Simulation summary

At the r2SCAN level, the Zr-Ni compound ZrNi5 in P6/mmm, #191 shows a free-carrier plasma energy without interband screening of 4.20 eV, a lowest principal unscreened plasma frequency of 3.92 eV, a lowest plasmon energy of 8.99 eV, a plasmonic figure of merit −ε′/ε″ at 633 nm of 0.43, a solar absorptivity of the opaque material of 32 % and a visible transmittance T_vis at a film thickness of 10 nm of 20 %.
At the r2SCAN level, calcium manganese cobalt phosphide (CaMnCoP2) in I-4m2, #119 shows a free-carrier plasma energy without interband screening of 2.90 eV, a lowest principal unscreened plasma frequency of 2.82 eV, a lowest plasmon energy of 18.19 eV, a solar absorptivity of the opaque material of 53 %, a visible transmittance T_vis at a film thickness of 10 nm of 36 % and a width of the hyperbolic frequency range of 0.00 eV.
According to r2SCAN, Sr2Pd3AuAs4 in P-4m2 has a free-carrier plasma energy without interband screening of 4.01 eV, a lowest principal unscreened plasma frequency of 3.07 eV, a lowest plasmon energy of 13.57 eV, a plasmonic figure of merit −ε′/ε″ at 633 nm of 0.64, a solar absorptivity of the opaque material of 41 % and a visible transmittance T_vis at a film thickness of 10 nm of 49 %.
According to r2SCAN, YCu2ZnGa in Imm2 has a free-carrier plasma energy without interband screening of 6.23 eV, a lowest principal unscreened plasma frequency of 5.72 eV, a lowest plasmon energy of 13.36 eV, a plasmonic figure of merit −ε′/ε″ at 633 nm of 1.6, a solar absorptivity of the opaque material of 29 % and a visible transmittance T_vis at a film thickness of 10 nm of 47 %.
At the r2SCAN level, the Ca-Y-Zn compound CaYZn3 in Cmcm, #63 shows a free-carrier plasma energy without interband screening of 4.12 eV, a lowest principal unscreened plasma frequency of 2.16 eV, a lowest plasmon energy of 12.17 eV, a plasmonic figure of merit −ε′/ε″ at 633 nm of 1.2, a solar absorptivity of the opaque material of 32 % and a visible transmittance T_vis at a film thickness of 10 nm of 43 %.
According to r2SCAN, strontium yttrium nickel arsenide (SrYNi2As2) in P-3m1, #164 has a free-carrier plasma energy without interband screening of 3.38 eV, a lowest principal unscreened plasma frequency of 0.43 eV, a lowest plasmon energy of 14.41 eV, a solar absorptivity of the opaque material of 52 %, a visible transmittance T_vis at a film thickness of 10 nm of 41 % and a width of the hyperbolic frequency range of 0.15 eV.
According to r2SCAN, Ti7Co3 in P63mc has a free-carrier plasma energy without interband screening of 1.67 eV, a lowest principal unscreened plasma frequency of 1.56 eV, a lowest plasmon energy of 17.16 eV, a plasmonic figure of merit −ε′/ε″ at 633 nm of 0.03, a solar absorptivity of the opaque material of 38 % and a visible transmittance T_vis at a film thickness of 10 nm of 18 %.
According to r2SCAN, Sr4Au in Pm-3m has a free-carrier plasma energy without interband screening of 2.89 eV, a lowest plasmon energy of 4.17 eV, a transparency bandwidth above the plasmon resonance of 0.30 eV, a plasmonic figure of merit −ε′/ε″ at 633 nm of 2.0, a solar absorptivity of the opaque material of 31 % and a visible transmittance T_vis at a film thickness of 10 nm of 64 %.